crystal & space group & system & method & remark & result & experimental value \\
\hline
Ge₃Pt₄SiTi₄ & Amm2 & Zr_Ti defect (site 2 of 3), 1 out of 8 & MACE-MPA-0+D3(BJ) (machine-learned potential) & - & substitution energy -0.33 eV & - \\
(010) S₃SiZn surface & Cc & 5.6 Å thick & PBEsol & - & electron affinity 4.69 eV & - \\
(010) marcasite-type ruthenium diantimonide surface & Pnnm & 10.0 Å thick & PBEsol & - & work function 4.68 eV & - \\
(010) Al₂As₅Ga₂In surface & Cm & 6.2 Å thick & PET-MAD-S 1.6 (machine-learned potential) & - & surface energy 0.76 J/m2 & - \\
(11-20) BeS₂SeZn₂ surface & P3m1 & 5.6 Å thick & WC & - & theoretical band gap 2.44 eV & - \\
LaLuO3 & P21/m & (100) surface, 11.9 Å film & PBE0@PBE & - & theoretical smallest direct gap 5.769 eV & bulk LaLuO3 (perovskite, Pnma): optical gap = 5.6 eV \\
(110) CoFeNiPt surface & Pmm2 & 6.3 Å thick & PET-OMat-S (machine-learned potential) & - & surface energy 1.83 J/m2 & - \\
Ba₂HfO₆Zr & P4/mmm & Baᵢ× defect, 30 atoms per supercell, pure elements as reference & MACE-MPA-0+D3(BJ) (machine-learned potential) & - & formation energy 9.56 eV & - \\
AlGaInSb₃ & Imm2 & V_Al× defect, biaxially strained by +2% in the (100) plane (tetragonal {100}), cell of 30 atoms & PBEsol & - & mean outward shift of the defect site's first shell of neighbours -0.342 Å; largest shift of a host atom 0.361 Å & - \\
SrPbZrTiO6 & Pmm2 & - & PBEsol & doubtful & electron effective mass 0.75 m_e & - \\
SnSi3C4 & R3m & (11-20) surface, 4.8 Å film & PBE & - & surface energy 2.27 J/m2 & - \\
(100) ordered Ta₀.₅Nb₀.₅C surface & C2/m & 6.3 Å thick & PBEsol & - & density of states within about 0.2 eV of the Fermi level 0.426 states/eV per atom & - \\